Calculated properties

When TiSiC2 (No. 115) is calculated with DFT-PBEsol, the directional harmonic mean hole mass ⟨1/mh*⟩⁻¹ is 1.192 mₑ, the G_Hill is 57.15 GPa, the Young's modulus E in the Hill approximation is 155.9 GPa, the C11 is 360.1 GPa and the C12 is 67.40 GPa. When Ge3Si (No. 115) (+4.5% uniaxial strain along [001]) is calculated with MS2, the strain energy is 15.37 meV/atom and the uniaxial stress σ (positive in tension) is 5.129 GPa. We ran GW (G₀W₀@PBE) on the potassium lithium telluride KLiTe (No. 129) and found that its calculated smallest direct gap is 3.944 eV. When CoCuAl2 (Fm-3m) is calculated with PET-OMAD-S (machine-learned potential), the G_Hill is 57.15 GPa, the Young's modulus E in the Hill approximation is 152.5 GPa, the C11 is 179.1 GPa, the C12 is 140.7 GPa, the C44 is 113.8 GPa and the νH is 0.334. We ran RPBE on intermetallic Ag3Ir (No. 187) and found that its calculated Eg is 0.00 eV. We ran LDA+SOC on 4H-gold and found that its near-Fermi-level density of states (DOS, window half-width ≈ 0.2 eV) is 0.305 states/eV per atom and its Fermi-surface average of vF is 12.33 10⁵ m/s. We ran PET-MAD-S 1.6 (machine-learned potential) on GaAl2P2As (P3m1) (+3% biaxial strain in the (0001) plane) and found that its strain energy is 19.30 meV/atom and its average in-plane stress (tensile positive) is 4.655 GPa. When the potassium sodium antimonide KNa2Sb (No. 225) (at 6 GPa) is calculated with rSCAN, the calculated Eg is 1.90 eV. In experiments on KNa2Sb (cubic, Fm-3m), the band gap is 1.0 eV (p-type photocathode).